DFT results

m-hafnium oxide, W_Hf–V_O complex, O site, CN = 3 (Hf), d_avg = 2.08 Å, M = 2 μB (q = 0), 3 μB (q = -1), metastable at q = 0; DD-r2SCAN (remark: the host also self-traps holes; such values missed their lab check); vertical transition energy for radiative hole capture, initial charge state -1: 3.67 eV; E_abs for hole photoemission to the valence band from q = 0 (vertical): 5.80 eV
4H-SiC (P63mc), F on C's site next to interstitial F, on the quasi-cubic site of C, net spin 0 μB at charge +2 and 1 μB at charge +1; r2SCAN (remark: such energies were too low in their lab check); vertical PL energy, conduction band electron captured by the defect at q = +2: 0.61 eV; vertical optical ionization energy, electron to the conduction band, initial charge state +1: 0.94 eV; vertical transition energy for radiative hole capture, initial charge state +1: 1.67 eV; E_abs for hole photoemission to the valence band from q = +2 (vertical): 1.99 eV